Computed values

| crystal | symmetry | case | functional | remark | formation energy E_f [eV] |
|---|---|---|---|---|---|
| orthorhombic TiNiSi | #62 | neutral vacant Si site (VSi), 24-atom host supercell, chemical potentials taken from the elemental phases | MACE-MPA-0 (machine-learned potential) | - | 3.58 |
| RuPt4NiGe4 | #38 | neutral vacant Ge site (VGe) (next to 6 Pt and 1 Ru), 30-atom host supercell, chemical potentials taken from the elemental phases | HSE | doubtful: it includes the strain energy of another functional's geometry | 2.90 |
| KGaCr2O8 | C2/m | neutral K interstitial, 36-atom cell, from the pure elements | BLYP | doubtful: it includes the strain energy of another functional's geometry | -1.71 |
| Sb6STe8 | #8 | neutral vacant Te site (VTe) (site 1 of 5), 30-atom host supercell, chemical potentials taken from the elemental phases | r2SCAN+D3(BJ) | - | 1.52 |
| AuNiBi | #216 | neutral vacant Bi site (VBi), 24-atom host supercell, chemical potentials taken from the elemental phases | LDA | - | 3.26 |
| Y2Ir4GeSi3 | P-4m2 | neutral B interstitial, 30-atom cell, from the pure elements | r²SCAN | - | 1.37 |
| Ba2ZnGa4Ge3 | P-4m2 | neutral Ba vacancy, 30-atom cell, from the pure elements | HSE | doubtful: it includes the strain energy of another functional's geometry | 2.91 |
| V2Co3NiSi6 | #160 | neutral vacant Si site (Va_Si) (site 3 of 6), 36-atom host supercell, chemical potentials taken from the elemental phases | GGA-PBEsol | - | 3.43 |
| ZrRuPdGa | I-4m2 | neutral Ru vacancy, 32-atom cell, from the pure elements | HSE | doubtful: it includes the strain energy of another functional's geometry | 1.52 |
| Pt4GaSi | #123 | neutral Si antisite on the Pt site (SiPt), 24-atom host supercell, chemical potentials taken from the elemental phases | r²SCAN | - | 2.39 |
| UAu2Al2 | #67 | neutral Au antisite on the U site (AuU), 30-atom host supercell, chemical potentials taken from the elemental phases | GGA-PBEsol | not the ground state | 1.02 |
| Sb6S2Te7 | #2 | neutral vacant Sb site (VSb) (next to 2 S and 4 Te), 30-atom host supercell, chemical potentials taken from the elemental phases | SCAN+rVV10 | doubtful: it includes the strain energy of another functional's geometry | 1.23 |
| ordered AlTeCl0.5Br0.5 | #8 | neutral vacant Cl site (VCl), 36-atom host supercell, chemical potentials taken from the elemental phases | HSE06+D3(BJ) | doubtful: it includes the strain energy of another functional's geometry | 3.75 |
| TlI-type TlBr | - | neutral vacant Br site (VBr), 24-atom supercell, Br-rich conditions | HSE | doubtful: it includes the strain energy of another functional's geometry | 2.86 |
| Mg2Zn4SSe5 | P3m1 | neutral Mg vacancy (site 1 of 2), 48-atom cell, from the pure elements | GGA-PBEsol | - | 4.50 |
| Hf4ZrC4N | #160 | neutral Hf antisite on the Zr site (HfZr), 40-atom host supercell, chemical potentials taken from the elemental phases | GGA-PBEsol | - | -0.06 |